First-principles data

Q: What does HSE06 give for the ordered In₀.₈Ga₀.₂P₀.₂As₀.₈ (010) surface (Cm) (film thickness 6.3 Å)?
A: The computed min. direct gap is 1.387 eV.

Task: estimate the HSE06 result for O6 Sn1 Ta2 (C2/m).
Answer: computed min. direct gap 3.928 eV

Q: What does HSE06 give for the Al3 As2 Sb1 (010) surface (Pmn2₁) (film thickness 12.4 Å)?
A: The computed min. direct gap is 1.787 eV.

Q: What does GAM give for the ordered Rb₀.₈K₀.₂F (100) surface (I4/mmm) (film thickness 7.9 Å)?
A: The computed min. direct gap is 4.449 eV.